DFT results

[B(HO2)2(OH)2]⁻ dissolved in water, tetrahedral, singlet, ligand bound by 2 O, protonated at O ×2; ligand, in any protonation state: peroxide | ωB97M-V/SMD//B3LYP-D4 with no outer waters | lowest Wiberg bond order from B to the ligand's O: 0.69 | highest Wiberg bond order from B to the ligand's O: 0.70 | lowest Wiberg bond order from B to hydroxide: 0.80 | highest Wiberg bond order from B to hydroxide: 0.83